Computed values

r2SCAN+D3(BJ) gives Hf1 Se3 Te3 Zr2 (space group Cm, #8) a volume per atom of 28.4 A^3/atom.
TM gives RbK2Ag3C6 (space group C2/m) an effective mass of electrons of 0.60 mₑ.
HSE06 predicts that the sodium calcium iridium hydride NaCaIrH6 (space group F-43m, #216) has a calculated largest gap near EF of 4.818 eV and a calculated HOMO-LUMO energy gap ΔEHL of 4.818 eV.
HSE06+D3(BJ) gives a neutral Se vacancy (site 1 of 6) in Ga3AlTeSe3 (space group P3m1) (64-atom cell) (remark: doubtful: the cell, or its vacuum, may be too small for this result) a calculated largest gap near EF of 1.289 eV and a calculated HOMO-LUMO energy gap ΔEHL of 1.289 eV.
PBEsol+DMFT gives intermetallic WIr3Co2 (space group C2/m, #12) a calculated band gap of 0.00 eV.
MS-B86bl gives Se incorporated on the N sublattice (6-fold site) in calcium titanium nitride CaTiN2 (space group Pmmn, #59) (site fraction 1/16) a calculated largest gap near EF of 0.935 eV and a calculated HOMO-LUMO energy gap ΔEHL of 0.000 eV.
r²SCAN gives a neutral Au vacancy in A15 Zr3Au (space group Pm-3n) (32-atom cell) a DOS within ~0.4 eV of EF of 0.998 states/eV per atom.
r²SCAN gives Cl incorporated on the O sublattice in barium strontium ruthenium oxide Ba2SrRuO6 (space group R-3, #148) (site fraction 1/24) (remark: not the ground state) a DOS within ~0.4 eV of EF of 0.305 states/eV per atom, a DOS spin polarization near EF of 98.41 %, a net spin magnetization integrated over the cell of 9 Bohr magnetons and a highest spin moment of any atom of 1.494 Bohr magnetons.
PET-OMat-S (machine-learned potential) predicts that a neutral vacant Nb site in intermetallic LaNb2Ni9 (space group C2/m, #12) (36-atom cell, chemical potentials of the pure elements) has an energy of formation of 2.11 eV.
r²SCAN gives B2 C1 W2 (space group Imm2, #44) (remark: doubtful: the cell and its end members may not have kept one structure) a ΔE_mix vs. Imm2 W2B3 and Imm2 W2C3 of 272.2 meV per atom.
LDA gives the (010) surface of NbCoP (space group Pnma) (7.1 Å film) a calculated band gap of 0.00 eV.
LDA predicts that alpha-Mg2C3 has a calculated direct band gap of 2.757 eV.
GGA-PBEsol predicts that Ru incorporated on the Ir sublattice (4-fold site) in strontium magnesium iridium antimonide Sr2MgIr3Sb4 (space group C222, #21) (site fraction 1/9) has a DOS within ~0.4 eV of EF of 0.545 states/eV per atom.
Measurements on KTaO3 (perovskite, Pm-3m) find a band gap of 3.6 eV. HSE06 predicts that KTaO3 (space group C2/m) has a calculated largest gap near EF of 5.729 eV and a calculated HOMO-LUMO energy gap ΔEHL of 5.729 eV.
GGA-PBEsol predicts that the (111) surface of rubidium tungsten bromide Rb2WBr6 (space group Fm-3m, #225) (11.9 Å thick) has an E_vac − EF of 4.16 eV.
r²SCAN gives the (010) surface of intermetallic MgRh3In2 (space group Cmmm, #65) (13.4 Å thick) a DOS within ~0.2 eV of EF of 0.415 states/eV per atom.
HSE06 gives the (010) surface of rubidium iodide RbI3 (space group Pnma, #62) (13.1 Å thick) a calculated direct band gap of 2.833 eV.
GGA-PBEsol gives B2 Ba2 O6 Sr1 (space group C2/m, #12) an effective mass of electrons of 0.61 mₑ.
PBEsol+D3(BJ) gives a two-dimensional structure of Ga1 In3 Se2 Te2 (remark: doubtful) a CBM depth below vacuum of 4.31 eV.
HSE06 gives the (11-20) surface of tantalum carbide Ta3C2 (space group R-3m, #166) (6.2 Å thick) (remark: doubtful: it includes the strain energy of another functional's geometry) a surface formation energy of 3.84 J m-2.
r²SCAN gives the (100) surface of intermetallic ScPd7Ga2 (space group I4/mmm, #139) (6.0 Å thick) a calculated band gap of 0.00 eV.
r²SCAN gives the (11-20) surface of I1 Li2 O6 Y1 (space group R-3, #148) (7.7 Å thick) a CBM depth below vacuum of 5.19 eV.
PET-OMat-S (machine-learned potential) predicts that the nickel tin antimonide Ni8Sn2Sb (space group Immm, #71) has an E_form of -0.13 eV atom⁻¹.
HSE06 gives a neutral Cu-on-Ta antisite defect in potassium copper tantalum selenide KCu2TaSe4 (space group Pm, #6) (32-atom cell, chemical potentials of the pure elements) (remark: doubtful: it includes the strain energy of another functional's geometry) an energy of formation of 5.54 eV.